According to DFT-HSE06, a Ga atom (bonded to 4 As at 2.44 to 2.48 Å; 6.2 Å into the GaAs from the interface) in a stack of Ga-terminated GaAs(001)/HfO2 heterostructure (remark: one small model of the interface) has a ground-state IAO charge of Ga of 0.08 e.

At the r²SCAN+rVV10 level, a surface O atom (bonded to H and 2 Al, and to Ru of the adsorbate; donating 2 H bonds to O; 0.1 Å above the adsorbate-free surface's top heavy atom) beside the adsorbed product of the step Ru(dmbd)(CO)3 → Ru(dmbd)(CO)2* + CO (dmbd = 2,3-dimethylbutadiene) on hydroxylated α-Al2O3(0001) slab carrying 15.3 bridging OH groups per square nanometer of surface (0.73 nm⁻² coverage) (remark: the product may have lower forms) shows a bond distance R(O–H) of 0.98 Å, a shortest O–Al bond of 1.88 Å, a longest O–Al bond length of 2.05 Å, an O(surface)-Ru(adsorbate) bond distance of 2.33 Å and a minimum hydrogen–acceptor distance in hydrogen bonds donated to oxygen of 2.04 Å.

According to LAK ΔSCF on r²SCAN geometries, a Hf atom (bonded to 7 O at 2.00 to 2.30 Å; bonded to the added O; 2.7 Å into the monoclinic HfO2(010) from the electrode's outer plane) at interstitial O (1.5 Å into the monoclinic HfO2(010) from the electrode's outer plane) in a stack of monoclinic HfO2(010) film with W(110) top and bottom electrodes and 5.6 × 10¹⁴ cm⁻² of extra oxygen (remark: atoms' shifts narrowly missed their lab check; one small model of the interface; a final state screened by an electron from the metal, up to 1 eV under the poorly screened one; the oxide's binding energies are probably too high) has a Fermi-referenced Hf 4f binding energy of the solid minus the vacuum-referenced value for HfF4 gas of -8.97 eV.

According to r²SCAN+rVV10//rev-vdW-DF2, Ru(chd)(CO)2 adsorbed on Ru(10-15) (chd: 1,3-cyclohexadiene) (remark: the same calculation in rev-vdW-DF2 missed its lab check; some starts fell apart, so it may be short-lived) has a formation energy ΔE_f with respect to solid ruthenium and gaseous CH4, H2O and H2 of 6.35 eV.

At the ωB97X-D3(BJ) level, the gas-phase ligand exchange Rh(CH2CHCHCH2)Cp + AlCl3 → Rh(CH2CHCHCH2)Cl + AlCpCl2 shows a S(TS) − ΣS(isolated starting reactants) at 298 K and 1 bar for step 1 of 2 on the singlet path of -183.0 J/(mol K) and a change in zero-point energy from the free reactants to the transition state of step 1 of 2 on the singlet surface of 1.2 kJ mol⁻¹.

According to DFT-r2SCAN, an O atom (bonded to 2 Ga and 1 Zn; 3.09 Å from the defect) at an O vacancy holding one H (charge +1; as H on metal; the missing O was bonded to 2 In, 1 Ga and 1 Zn; nearest metals Ga at 1.8 Å, Zn at 2.2 Å, In at 2.6 Å, In at 2.8 Å and Ga at 3.3 Å) in a-InGaZnO4 (cooling rate 270 K/ps) (remark: not checked against measurements; a learned potential made the glass; without the cell's charged background, about 0.2 eV higher per unit of positive charge; with the core hole its sign may differ) has an O 1s binding energy shift in the initial-state approximation, relative to the O mean in the pristine film of 0.08 eV and a defect-induced initial-state shift in the O 1s binding energy of the same atom of -0.07 eV.

At the DD-PBE0 level, one F atom replacing one O atom in a-Ga2O3 (at the oxygen site whose three bonds to gallium measured 1.82, 1.87 and 2.16 Å before defect formation) (remark: a learned potential made the glass; not checked against measurements; one site in one model) shows a (-/+) transition level below the conduction band of 0.48 eV.

According to ωB97M-V//ωB97X-D3(BJ), the gas-phase protolysis Ru(CH3)Cp(CO)2 + N2H4 → Ru(NH2NH)Cp(CO)2 + CH4 (remark: this method missed its lab check on activation energies) has a ΔH‡ (298 K, singlet path, vs. separated reactants) of 180.2 kJ mol⁻¹.

According to transition-state theory on r²SCAN+rVV10, the reaction O-H* + Hf(MeCp)2Me(OMe) → O-Hf(MeCp)2Me* + MeOH (Hf(MeCp)2Me(OMe) = methoxo(methyl)bis(methylcyclopentadienyl)hafnium) at a full inhibitor layer of bis(dimethylamino)dimethylsilane (bound by SiMe2(NMe2)2 + H* → SiC4H12N* + C2H7N; 1.7 per nm²) on amorphous HfO2 with 6.7 OH per nm² (1.19 nm² cell, gas at 10 Pa) (remark: not checked against measurements; a product has no bond to the surface, and might desorb; a surface atom is drawn up, over an unknown barrier; from a constrained structure, not a true saddle; one patch of a glass that a learned potential made; with estimated vibrations) has a log10 of net reaction events per site per second at 150 °C, disregarding competing reactions of -20.0, a log10 of net reaction events per site per second at 250 °C, disregarding competing reactions of -16.5 and a log10 of net reaction events per site per second at 350 °C, disregarding competing reactions of -14.4.

At the transition-state theory on optB88-vdW//r²SCAN+rVV10 level, GeCl4 adsorbed on methyl-terminated amorphous SiO2 with residual OH (2.8 Si-CH3 and 1.4 OH per nm²), a model of SiOCH (cell footprint 1.45 nm²) (remark: not checked against measurements; one patch of a glass that a learned potential made; the slab may have a lower form) shows an Arrhenius activation energy of molecular desorption at 250 °C of 0.51 eV, a log10 of the first-order rate constant for molecular desorption in s⁻¹ at 150 °C of 9.7, a log10 of the first-order rate constant for molecular desorption in s⁻¹ at 250 °C of 10.9, a log10 of the first-order rate constant for molecular desorption in s⁻¹ at 350 °C of 11.7 and a log10 of the first-order rate constant for molecular desorption in s⁻¹ at 450 °C of 12.2.

According to ωB97X-D3(BJ), gaseous C2F5⁺ (singlet, cation of: pentafluoroethyl radical) has a lowest F Hirshfeld atomic charge of 0.00 e, a highest Hirshfeld charge on any F atom of 0.15 e, a lowest C Hirshfeld atomic charge of 0.28 e and a highest Hirshfeld charge on any C atom of 0.42 e.

According to DFT-HSE06, t-ZrO2 (space group P42/nmc) co-doped with 6.25% Al and 6.25% Y on cation sites plus 3.12% compensating V_O per O site (0 GPa, Zr28Al2Y2O62 quasirandom supercell, single configuration) (remark: the same calculation in r2SCAN+rVV10 missed its lab check; the tetragonal cell is distorted, and is tetragonal only on average) has a mean static relative permittivity at constant strain of 32.8, a minimum principal static dielectric constant (clamped, constant strain) of 25.9, an intermediate principal static dielectric constant at constant strain of 33.6 and a highest principal static relative permittivity at constant strain of 38.9.